- ThW2Si2C (P4/mmm), (103) surface: r2SCAN+rVV10 work function 3.87 eV
- monoclinic V5C2(15-2) (No. 12): r2SCAN work function 3.45 eV
- monoclinic CuPd5Se8(101) (No. 12): r2SCAN work function 5.40 eV
- monoclinic Pd5Bi2(20-1) (No. 12): r2SCAN work function 4.34 eV
- hexagonal Ru3Os(10-10) (No. 194): r2SCAN work function 4.75 eV
- triclinic Pd13Al2(-211) (No. 2): PBEsol work function 5.19 eV
- Mg2ZrIr3 (P-3m1), (10-13) surface: r2SCAN work function 4.34 eV
- monoclinic Ni5Cu6(51-1) (No. 12): r2SCAN work function 4.91 eV
- rhombohedral Pt2CuSn4(0001) (No. 166): r2SCAN+rVV10 work function 4.09 eV
- orthorhombic RuIr5(151) (No. 65): r2SCAN work function 5.25 eV
- cubic Zr3NbO(110) (No. 221): r2SCAN work function 3.08 eV
- tetragonal Nb3Mo2Ru(203) (No. 123): r2SCAN work function 3.90 eV
- tetragonal Hf2Ni2Pd(112) (No. 139), spin-restricted: r2SCAN work function 3.81 eV
- monoclinic CeCoAl(100) (No. 12), spin-restricted: r2SCAN work function 3.74 eV
- orthorhombic Ti3IrO(110) (No. 63): r2SCAN work function 3.51 eV
- monoclinic Sc3SbS(33-1) (No. 15): r2SCAN work function 3.40 eV